DFT results

Task: estimate the BLYP result for InAlBP3 (Imm2, No. 44).
Answer: hole effective mass (harmonic mean over directions) 0.277 m0

Task: estimate the PBEsol result for YLa2O4Cl (P4/mmm, No. 123) (remark: doubtful).
Answer: hole effective mass (harmonic mean over directions) 1.712 m0

Task: estimate the PBEsol result for K2Li3Br5 (C2/m, No. 12).
Answer: average volume per atom 26.5 Å³ per atom

Q: What does SCAN give for AlCo3 (Pm-3m) (-1.5% biaxial strain in the (001) plane)?
A: The net magnetization is 1.12 μ_B/atom.

Task: estimate the PBEsol result for ScTlF6 (R-3, No. 148) (remark: doubtful).
Answer: hole effective mass (harmonic mean over directions) 7.171 m0

Q: What does HSE06 give for RbKCdO2 (I4mm, No. 107) ((001) biaxial strain, ε_∥ = +3%, ε_⊥ = 0)?
A: The strong-absorption onset (α = 10 μm⁻¹) is 4.190 eV, the power reflection coefficient at 589 nm is 7.496 %, the optical constant n at 589 nm is 1.754, the imaginary part of the refractive index at 589 nm is 0.000, the optical constant n at 193 nm is 1.474 and the imaginary part of the refractive index at 193 nm is 1.254.

Q: What does PET-OMat-S (machine-learned potential) give for PbGeAs2 (P-4m2, No. 115)?
A: The lowest optical phonon frequency at Γ (imaginary shown as negative) is 41.39 1/cm.

Task: estimate the MACE-MPA-0 (machine-learned potential) result for PtLi7 (Fm-3m, No. 225) (biaxially strained by +3% in the (001) plane).
Answer: average volume per atom 15.9 Å³ per atom